DFT results

formula & system & theory & remark & result \\
\hline
interstitial carbon close to the interface of Al$_{2}$O$_{3}$ with the (0001) face of 4H-SiC & 1.0 Å into the amorphous Al2O3 from interface 1, the Si face, (0001), of 4H-SiC against Al2O3, bonded to 1 O + 1 Si at charge +2, bonded to 1 Al + 1 H + 1 O + 1 Si at charge -2 & HSE06 hybrid DFT & one site in one model; includes a wider rearrangement of the stack; this method missed its lab check & (+1/0) charge transition level above the a-Al$_{2}$O$_{3}$ VBM 3.29 eV; conduction band minimum of amorphous Al$_{2}$O$_{3}$ minus the (+1/0) charge transition level 2.15 eV \\
H interstitial close to the Si(001)/Al$_{2}$O$_{3}$ interface & 0.1 Å into the Si from interface 1, the upper (001) face of Si against Al2O3, bonded to 1 O at charge +1, bonded to 1 Si at charge -1 & HSE06 hybrid DFT & one site in one model; this method missed its lab check & (0/-1) charge transition level above the a-Al$_{2}$O$_{3}$ VBM 2.82 eV; conduction band minimum of amorphous Al$_{2}$O$_{3}$ minus the (0/-1) charge transition level 2.62 eV \\
O vacancy with added F near the amorphous Al$_{2}$O$_{3}$/amorphous SiO$_{2}$ interface & 5.2 Å into the a-Al$_{2}$O$_{3}$ from interface 1 & r2SCAN meta-GGA & one site in one model; a metastable level in HSE06; the glass itself may hold the carrier; the same calculation in HSE06 missed its lab check & (0/-1) charge transition level above the a-Al$_{2}$O$_{3}$ VBM 3.73 eV \\
O interstitial near the amorphous HfO$_{2}$/amorphous Al$_{2}$O$_{3}$ interface & at a depth of 1.8 Å in amorphous HfO$_{2}$ from interface 1, bonded to 2 Al + 1 O for q = +2 and to 4 Al for q = -2 & HSE06 hybrid DFT & one site in one model; a metastable level; the glass itself may hold the carrier; the defect moves or rebonds away from this site; its depth differs with its charge; this method missed its lab check & (+1/0) charge transition level above the a-Al$_{2}$O$_{3}$ VBM 0.68 eV; conduction band minimum of amorphous Al$_{2}$O$_{3}$ minus the (+1/0) charge transition level 4.76 eV \\
vacant As site near the interface of Al$_{2}$O$_{3}$ with As-terminated GaAs(001) & 9.4 Å into the GaAs from interface 1, the upper As-terminated (001) face of GaAs against Al2O3, at a site bonded to 4 Ga & HSE06 hybrid DFT & one site in one model; a metastable level; this method missed its lab check & (+1/0) charge transition level above the a-Al$_{2}$O$_{3}$ VBM 4.67 eV; conduction band minimum of amorphous Al$_{2}$O$_{3}$ minus the (+1/0) charge transition level 0.76 eV; E(0/-1) − E$_{V}$, with E$_{V}$ of GaAs 0.65 eV; trap level (0/-1) below E$_{C}$ of GaAs 0.60 eV; (0/-1) charge transition level above the a-Al$_{2}$O$_{3}$ VBM 4.57 eV; conduction band minimum of amorphous Al$_{2}$O$_{3}$ minus the (0/-1) charge transition level 0.87 eV \\